Compound; Symmetry; Case; Theory; Result
C4CuN3; P2_1; -; r2SCAN+D4; cell volume per atom 14 Å3/atom
Cs2Ge5Lu3Zn5; P3m1; -; r2SCAN; "net transport spin polarization along the majority-spin direction 0.0 %; smallest unscreened plasma frequency for any polarisation direction 1.17 eV; plasma frequency maximized over polarization directions 3.28 eV; ρλ figure of merit 38.0 10⁻¹⁶ Ω m²; (ρλ)_min (best transport axis) 28.8 10⁻¹⁶ Ω m²; product of bulk resistivity and mean free path along the least favourable axis 103.9 10⁻¹⁶ Ω m²"
Li5Cu2Ge2; P-3m1; wavelength: 633, thickness: 10; PBE, from the optical spectrum; ħω_p (Drude) 4.49 eV
RbNi3HgS2; R-3m; -; PBEsol; ρ(300 K) 10 μΩ-cm
Rb3Ag3P2; R-3m; -; r2SCAN; formation energy from the elements -0.4 eV per atom
inverse perovskite InLu3N; -; -; PBEsol; "electrical resistivity anisotropy ratio (max/min) 1.00; phonon-limited resistivity along the most conductive direction at 300 K 21.10 μΩ-cm; electrical resistivity of a square nanowire 8 nm wide at 300 K 47.6 μΩ-cm; Drude scattering time τ at 300 K 20.2 fs; plasma frequency (PBEsol) 3.39 eV; resistivity due to phonon scattering at 77 K, calculated with Ziman's formula 3.40 μΩ-cm"
Hf2I3N3Zr; Pmmn; -; r2SCAN+rVV10; "electron density-of-states effective mass 1.23 m0; lightest principal electron mass 0.30 m0; splitting between the lowest and next conduction bands at the conduction band minimum 1.50 eV; hole density-of-states effective mass 0.68 m0; m_h* along the lightest direction 0.18 m0; highest hole effective mass in any crystal direction 1.73 m0"
Cl2Li5PSe4; Amm2; -; r2SCAN; "mass per unit volume 3.02 g/cc; signed distance to the hull of all other phases (positive above) 12 meV atom⁻¹; cohesive energy per atom 3.28 eV per atom"